Calculated properties

Crystal  Symmetry  Method  Remark  Excess enthalpy over a mechanical mixture of P63/mmc CrIr$_3$ and P63/mmc MnIr$_3$ [meV/atom]
MnCrIr6  P-6m2  DFT (LDA)  doubtful: it includes the strain energy of another functional's geometry  -6.667